1. atomic H adsorbed on Mo(110) precovered with 3.6 Br per nm², 1.12 nm² cell: rev-vdW-DF2 shortest bond from adsorbate H to surface Mo 1.92 Å